First-principles data

Formula, Symmetry, Case, Functional, Isotropic ¹⁷O hyperfine constant A_iso [MHz], ¹⁷O anisotropic hfi parameter (A∥ − a)/2 [MHz], CQ(¹⁷O) [MHz], Asymmetry of the EFG tensor, ∫(ρ↑ − ρ↓) dV over the atom's Voronoi cell [electrons], s-orbital spin population in the atom's PAW sphere [electrons]
alpha-quartz SiO₂, P3₂21, "Al(Si)–Cuᵢ, charge +1, spin 1/2, about C1 symmetry, nucleus: O with 2 Si at 1.68 Å and 1 Cu at 1.92 Å, 1.92 Å from the atom with the most spin", HSE, -25.2, -7.04, 5.20, 0.59, 0.035, 0.003